{"formula": "tetragonal Hf₃Cu(110) slab", "sg": "#123", "case": "8.8 Å film", "xc": "rev-vdW-DF2", "electron work function [eV]": 4.17}
{"formula": "tetragonal TaNbMoMn(110) slab", "sg": "#99", "case": "13.2 Å film", "xc": "WC", "electron work function [eV]": 4.57}